Computed values

According to r²SCAN+U, NiMnP<sub>2</sub>O<sub>7</sub> (space group C2) has an elastic modulus c<sub>44</sub> of 85.2 GPa, an elastic modulus c<sub>55</sub> of 72.4 GPa, an elastic modulus c<sub>66</sub> of 29.9 GPa, an elastic modulus c<sub>15</sub> of 6.5 GPa, an elastic modulus c<sub>25</sub> of 24.8 GPa and an elastic modulus c<sub>35</sub> of 16.2 GPa.
According to DFT-r2SCAN, Y<sub>2</sub>CuSi<sub>3</sub> (space group Imm2) has an elastic modulus c<sub>44</sub> of 78.3 GPa, an elastic modulus c<sub>55</sub> of 75.2 GPa and an elastic modulus c<sub>66</sub> of 80.0 GPa.
At the DFT-r2SCAN level, ScZr<sub>2</sub>Zn<sub>2</sub> (space group Cmcm) shows an elastic modulus c<sub>44</sub> of 22.1 GPa, an elastic modulus c<sub>55</sub> of 58.8 GPa and an elastic modulus c<sub>66</sub> of 50.5 GPa.
At the DFT-r2SCAN level, Mg<sub>4</sub>TaRh<sub>5</sub> (space group P4/mmm) shows an elastic modulus c<sub>11</sub> of 219 GPa, an elastic modulus c<sub>12</sub> of 111 GPa, an elastic modulus c<sub>13</sub> of 96.7 GPa, an elastic modulus c<sub>33</sub> of 208 GPa, an elastic modulus c<sub>44</sub> of 74.7 GPa and an elastic modulus c<sub>66</sub> of 87.8 GPa.
According to DFT-r2SCAN, La<sub>3</sub>Ga<sub>2</sub> (space group C2/c) has an elastic modulus c<sub>11</sub> of 73.7 GPa, an elastic modulus c<sub>12</sub> of 38.2 GPa, an elastic modulus c<sub>13</sub> of 27.6 GPa, an elastic modulus c<sub>22</sub> of 67.9 GPa, an elastic modulus c<sub>23</sub> of 37.3 GPa and an elastic modulus c<sub>33</sub> of 95.2 GPa.
At the DFT-r2SCAN level, Na<sub>2</sub>HP<sub>3</sub>O<sub>9</sub> (space group P-1) shows an elastic modulus c<sub>11</sub> of 123 GPa, an elastic modulus c<sub>12</sub> of 19.0 GPa, an elastic modulus c<sub>13</sub> of 12.5 GPa, an elastic modulus c<sub>22</sub> of 56.7 GPa, an elastic modulus c<sub>23</sub> of 11.1 GPa and an elastic modulus c<sub>33</sub> of 52.4 GPa.
According to DFT-r2SCAN, Ti<sub>3</sub>Cu<sub>2</sub>In<sub>2</sub> (space group Cmmm) has an elastic modulus c<sub>44</sub> of 37.2 GPa, an elastic modulus c<sub>55</sub> of 55.4 GPa and an elastic modulus c<sub>66</sub> of 71.6 GPa.
According to DFT-r2SCAN, V5B2S (space group I4/mcm) has an elastic modulus c<sub>11</sub> of 531 GPa, an elastic modulus c<sub>12</sub> of 112 GPa, an elastic modulus c<sub>13</sub> of 130 GPa, an elastic modulus c<sub>33</sub> of 454 GPa, an elastic modulus c<sub>44</sub> of 199 GPa and an elastic modulus c<sub>66</sub> of 177 GPa.
At the r²SCAN+U level, AlCrW<sub>2</sub>O<sub>8</sub> (space group P2/c) shows an elastic modulus c<sub>46</sub> of -13.5 GPa.
According to DFT-r2SCAN, ScCo<sub>4</sub>Ru (space group F-43m) has an elastic modulus c<sub>11</sub> of 241 GPa, an elastic modulus c<sub>12</sub> of 160 GPa and an elastic modulus c<sub>44</sub> of 100 GPa.
At the DFT-r2SCAN level, Y3NiIr (space group C2/m) shows an elastic modulus c<sub>11</sub> of 118 GPa, an elastic modulus c<sub>12</sub> of 66.6 GPa, an elastic modulus c<sub>13</sub> of 53.6 GPa, an elastic modulus c<sub>22</sub> of 103 GPa, an elastic modulus c<sub>23</sub> of 62.7 GPa and an elastic modulus c<sub>33</sub> of 88.7 GPa.
At the DFT-r2SCAN level, Ca2As2O7 (space group P-1) shows an elastic modulus c<sub>24</sub> of 3.3 GPa, an elastic modulus c<sub>25</sub> of -4.1 GPa, an elastic modulus c<sub>26</sub> of -14.1 GPa, an elastic modulus c<sub>34</sub> of -9.1 GPa, an elastic modulus c<sub>35</sub> of 10.0 GPa and an elastic modulus c<sub>36</sub> of -10.4 GPa.
According to DFT-r2SCAN, CaCoGa<sub>6</sub> (space group P4/mmm) has an elastic modulus c<sub>11</sub> of 138 GPa, an elastic modulus c<sub>12</sub> of 40.6 GPa, an elastic modulus c<sub>13</sub> of 61.3 GPa, an elastic modulus c<sub>33</sub> of 126 GPa, an elastic modulus c<sub>44</sub> of 37.7 GPa and an elastic modulus c<sub>66</sub> of 39.7 GPa.
At the DFT-r2SCAN level, Ca<sub>2</sub>Ag<sub>5</sub>Al<sub>5</sub> (space group Pmmm) shows an elastic modulus c<sub>44</sub> of 42.7 GPa, an elastic modulus c<sub>55</sub> of 47.2 GPa and an elastic modulus c<sub>66</sub> of 47.9 GPa.
At the DFT-r2SCAN level, D011 NiAl<sub>3</sub> shows an elastic modulus c<sub>11</sub> of 215 GPa, an elastic modulus c<sub>12</sub> of 80.2 GPa, an elastic modulus c<sub>13</sub> of 86.2 GPa, an elastic modulus c<sub>22</sub> of 229 GPa, an elastic modulus c<sub>23</sub> of 74.6 GPa and an elastic modulus c<sub>33</sub> of 207 GPa.
According to r²SCAN+rVV10, Zr<sub>6</sub>BI<sub>12</sub> (space group R-3) has an elastic modulus c<sub>11</sub> of 52.1 GPa, an elastic modulus c<sub>12</sub> of 12.3 GPa, an elastic modulus c<sub>13</sub> of 9.2 GPa, an elastic modulus c<sub>33</sub> of 36.3 GPa, an elastic modulus c<sub>44</sub> of 16.1 GPa and an elastic modulus c<sub>14</sub> of 0.2 GPa.
According to r²SCAN+rVV10, C<sub>24</sub>H<sub>24</sub>MnN<sub>6</sub>O<sub>8</sub>S<sub>2</sub> (space group P-1) has an elastic modulus c<sub>24</sub> of -1.1 GPa, an elastic modulus c<sub>25</sub> of 3.5 GPa, an elastic modulus c<sub>26</sub> of -2.9 GPa, an elastic modulus c<sub>34</sub> of -25.3 GPa, an elastic modulus c<sub>35</sub> of 28.8 GPa and an elastic modulus c<sub>36</sub> of -9.8 GPa.
At the DFT-r2SCAN level, Ag<sub>6</sub>Zn<sub>5</sub>In (space group Cmmm) shows an elastic modulus c<sub>11</sub> of 141 GPa, an elastic modulus c<sub>12</sub> of 63.1 GPa, an elastic modulus c<sub>13</sub> of 101 GPa, an elastic modulus c<sub>22</sub> of 142 GPa, an elastic modulus c<sub>23</sub> of 97.4 GPa and an elastic modulus c<sub>33</sub> of 97.7 GPa.
According to DFT-r2SCAN, KBiW<sub>2</sub>O<sub>8</sub> (space group C2/c) has an elastic modulus c<sub>11</sub> of 116 GPa, an elastic modulus c<sub>12</sub> of 57.7 GPa, an elastic modulus c<sub>13</sub> of 75.0 GPa, an elastic modulus c<sub>22</sub> of 137 GPa, an elastic modulus c<sub>23</sub> of 78.5 GPa and an elastic modulus c<sub>33</sub> of 157 GPa.
According to DFT-r2SCAN, ordered Sr<sub>0.5</sub>Ca<sub>0.5</sub>PdAl<sub>2</sub> (space group Amm2) has an elastic modulus c<sub>11</sub> of 112 GPa, an elastic modulus c<sub>12</sub> of 57.0 GPa, an elastic modulus c<sub>13</sub> of 30.2 GPa, an elastic modulus c<sub>22</sub> of 138 GPa, an elastic modulus c<sub>23</sub> of 30.3 GPa and an elastic modulus c<sub>33</sub> of 66.9 GPa.
At the DFT-r2SCAN level, shandite-type Rh<sub>3</sub>Tl<sub>2</sub>S<sub>2</sub> shows an elastic modulus c<sub>11</sub> of 175 GPa, an elastic modulus c<sub>12</sub> of 75.0 GPa, an elastic modulus c<sub>13</sub> of 52.3 GPa, an elastic modulus c<sub>33</sub> of 143 GPa, an elastic modulus c<sub>44</sub> of 36.5 GPa and an elastic modulus c<sub>14</sub> of -5.5 GPa.
At the r²SCAN+rVV10 level, C<sub>13</sub>H<sub>9</sub>BrN<sub>2</sub> (space group P-1) shows an elastic modulus c<sub>24</sub> of -3.0 GPa, an elastic modulus c<sub>25</sub> of 0.1 GPa, an elastic modulus c<sub>26</sub> of -3.8 GPa, an elastic modulus c<sub>34</sub> of 2.3 GPa, an elastic modulus c<sub>35</sub> of 1.7 GPa and an elastic modulus c<sub>36</sub> of -1.8 GPa.
According to DFT-r2SCAN, CoRhGa<sub>2</sub> (space group P4/mmm) has an elastic modulus c<sub>11</sub> of 284 GPa, an elastic modulus c<sub>12</sub> of 138 GPa, an elastic modulus c<sub>13</sub> of 157 GPa, an elastic modulus c<sub>33</sub> of 253 GPa, an elastic modulus c<sub>44</sub> of 103 GPa and an elastic modulus c<sub>66</sub> of 96.8 GPa.
According to DFT-r2SCAN, Ca<sub>2</sub>AgAu<sub>2</sub>Zn (space group Ibam) has an elastic modulus c<sub>11</sub> of 83.3 GPa, an elastic modulus c<sub>12</sub> of 55.3 GPa, an elastic modulus c<sub>13</sub> of 39.9 GPa, an elastic modulus c<sub>22</sub> of 95.7 GPa, an elastic modulus c<sub>23</sub> of 56.7 GPa and an elastic modulus c<sub>33</sub> of 78.8 GPa.
According to r²SCAN+rVV10, Al2Te3 (space group Cc) has an elastic modulus c<sub>46</sub> of -6.9 GPa.
At the DFT-r2SCAN level, YFe<sub>3</sub>Al<sub>9</sub> (space group C2/m) shows an elastic modulus c<sub>44</sub> of 99.1 GPa, an elastic modulus c<sub>55</sub> of 73.8 GPa, an elastic modulus c<sub>66</sub> of 77.7 GPa, an elastic modulus c<sub>15</sub> of 2.3 GPa, an elastic modulus c<sub>25</sub> of -10.4 GPa and an elastic modulus c<sub>35</sub> of 2.4 GPa.
At the r²SCAN+rVV10 level, YSbSe3 (space group P21/m) shows an elastic modulus c<sub>46</sub> of -1.0 GPa.
At the r²SCAN+rVV10 level, CuRhF<sub>5</sub> (space group C2/c) shows an elastic modulus c<sub>11</sub> of 102 GPa, an elastic modulus c<sub>12</sub> of 17.1 GPa, an elastic modulus c<sub>13</sub> of 59.3 GPa, an elastic modulus c<sub>22</sub> of 29.3 GPa, an elastic modulus c<sub>23</sub> of 17.4 GPa and an elastic modulus c<sub>33</sub> of 116 GPa.
According to DFT-r2SCAN, Co<sub>4</sub>Ga (space group P-1) has an elastic modulus c<sub>11</sub> of 323 GPa, an elastic modulus c<sub>12</sub> of 129 GPa, an elastic modulus c<sub>13</sub> of 96.8 GPa, an elastic modulus c<sub>22</sub> of 325 GPa, an elastic modulus c<sub>23</sub> of 94.5 GPa and an elastic modulus c<sub>33</sub> of 357 GPa.
At the DFT-r2SCAN level, Ba<sub>4</sub>MnGa<sub>2</sub>S<sub>6</sub>F<sub>4</sub> (space group Cmce) shows an elastic modulus c<sub>11</sub> of 84.6 GPa, an elastic modulus c<sub>12</sub> of 37.6 GPa, an elastic modulus c<sub>13</sub> of 39.5 GPa, an elastic modulus c<sub>22</sub> of 100 GPa, an elastic modulus c<sub>23</sub> of 34.8 GPa and an elastic modulus c<sub>33</sub> of 72.5 GPa.
At the DFT-r2SCAN level, Mg<sub>3</sub>Zr (space group P4/nmm) (remark: elastically unstable) shows an elastic modulus c<sub>11</sub> of 107 GPa, an elastic modulus c<sub>12</sub> of 10.9 GPa, an elastic modulus c<sub>13</sub> of 31.8 GPa, an elastic modulus c<sub>33</sub> of 73.7 GPa, an elastic modulus c<sub>44</sub> of 26.4 GPa and an elastic modulus c<sub>66</sub> of -1.5 GPa.
At the DFT-r2SCAN level, CaV<sub>3</sub>Sb<sub>4</sub> (space group Fmmm) shows an elastic modulus c<sub>11</sub> of 130 GPa, an elastic modulus c<sub>12</sub> of 21.3 GPa, an elastic modulus c<sub>13</sub> of 23.3 GPa, an elastic modulus c<sub>22</sub> of 111 GPa, an elastic modulus c<sub>23</sub> of 29.2 GPa and an elastic modulus c<sub>33</sub> of 115 GPa.